First-principles data

compound	symmetry	case	functional	remark	result
Si (silicon)	-	substitutional Sc, global-minimum configuration found for each charge state	HSE06	-	change in formation energy at a hydrostatic volume change of -1.5% (charge -1, Fermi level at the valence band top) 141 meV; change in formation energy at a hydrostatic volume change of +1.5% (charge -1, Fermi level at the valence band top) -140 meV; change in formation energy at -2% biaxial strain in the (001) plane in the most favourable orientation (charge -1, Fermi level at the valence band top) 100 meV; change in formation energy at +2% biaxial strain in the (001) plane in the most favourable orientation (charge -1, Fermi level at the valence band top) -434 meV; change in formation energy at -1% strain under uniaxial stress along [110] in the most favourable orientation (charge -1, Fermi level at the valence band top) -26 meV; change in formation energy at +1% strain under uniaxial stress along [110] in the most favourable orientation (charge -1, Fermi level at the valence band top) -101 meV
Ge (germanium)	-	substitutional B adjacent to interstitial F, global-minimum configuration found for each charge state	HSE06	-	change in formation energy at a hydrostatic volume change of -1.5% (charge 0) -18 meV; change in formation energy at a hydrostatic volume change of +1.5% (charge 0) 16 meV; change in formation energy at -2% biaxial strain in the (001) plane in the most favourable orientation (charge 0) -41 meV; change in formation energy at +2% biaxial strain in the (001) plane in the most favourable orientation (charge 0) 22 meV; change in formation energy at -1% strain under uniaxial stress along [110] in the most favourable orientation (charge 0) -53 meV; change in formation energy at +1% strain under uniaxial stress along [110] in the most favourable orientation (charge 0) -40 meV
beta-Ga2O3	C2/m	F on O's site next to Li on Ga's site, in its lowest form at each charge	HSE06	the supercell may bias an open shell's anisotropy; not checked against measurements	change in formation energy at a hydrostatic volume change of -1.5% (charge +1, Fermi level at the valence band top) 50 meV; change in formation energy at a hydrostatic volume change of +1.5% (charge +1, Fermi level at the valence band top) -58 meV; change in formation energy at -2% biaxial strain in the (001) plane (charge +1, Fermi level at the valence band top) 151 meV; change in formation energy at +2% biaxial strain in the (001) plane (charge +1, Fermi level at the valence band top) -180 meV; change in formation energy at -1% strain under uniaxial stress along [100] (charge +1, Fermi level at the valence band top) 62 meV; change in formation energy at +1% strain under uniaxial stress along [100] (charge +1, Fermi level at the valence band top) -68 meV
TiN (titanium mononitride)	-	substitutional F on the N site	PBEsol	not checked against measurements	change in formation energy at a hydrostatic volume change of -1.5% 119 meV; change in formation energy at a hydrostatic volume change of +1.5% -123 meV; change in formation energy at -2% biaxial strain in the (001) plane 248 meV; change in formation energy at +2% biaxial strain in the (001) plane -269 meV; change in formation energy at -1% strain under uniaxial stress along [100] 54 meV; change in formation energy at +1% strain under uniaxial stress along [100] -54 meV